Computed values

Within rVV10, monoclinic CaClI [C2/m] (ε_[001] = +3%, uniaxial) is found to have a theoretical bandgap of 3.86 eV.

Within vdW-DF-cx, orthorhombic ordered TiNbSe0.5S0.5 [Imma] is found to have a theoretical bandgap of 0.00 eV.

rhombohedral cesium hexafluoroosmate(V) (CsOsF6) [R-3] was studied in r²SCAN0, where its theoretical bandgap equals 5.03 eV.

monoclinic Pb2MgSnS4 (lead magnesium tin sulfide) [P2/m] (constrained to the Pb2MgSnSe4 lattice) was studied in HLE17, where its theoretical bandgap equals 1.13 eV.